DFT results

1. cubic perovskite PbSnO3, initial space group: Pm-3m: r²SCAN (remark: doubtful: it includes the strain energy of another functional's geometry) formation energy from the elements -1.54 eV per atom
2. trigonal GdAlO3 (space group #156): SevenNet-0+D3(BJ) (machine-learned potential) formation energy from the elements -3.03 eV per atom; vs measured: GdAlO3 (perovskite, Pnma): formation enthalpy = -3.7001 eV/atom (298 K)
3. triclinic In2Ge4O11 (space group #2): r2SCAN+D3(BJ) formation energy from the elements -1.68 eV per atom
4. Ge4S2TeSe (space group Pm): LDA (remark: doubtful: it includes the strain energy of another functional's geometry) formation energy from the elements -0.18 eV per atom
5. PbSn4S5 (space group I4/mmm): vdW-DF formation energy from the elements -0.62 eV per atom
6. trigonal Ga3PAs2 (space group #156): PBEsol formation energy from the elements -0.34 eV per atom
7. orthorhombic RuB2: MS2 (remark: doubtful: it includes the strain energy of another functional's geometry) formation energy from the elements -0.20 eV per atom
8. tetragonal TlInP2 (space group #123): MACE-MPA-0 (machine-learned potential) formation energy from the elements 0.19 eV per atom
9. full-Heusler TaFe2Al (space group #225): PBE formation energy from the elements -0.45 eV per atom
10. hexagonal NbB2: PBE formation energy from the elements -0.73 eV per atom; vs measured: formation enthalpy = -246.9 kJ/mol, or -0.853 eV/atom (hexagonal)
11. Hf2Nb3N5 (space group R-3m): PBE (remark: doubtful: it includes the strain energy of another functional's geometry) formation energy from the elements -1.25 eV per atom
12. rhombohedral MgZnSn2O6 (space group #146): PBEsol (remark: doubtful: it includes the strain energy of another functional's geometry) formation energy from the elements -1.94 eV per atom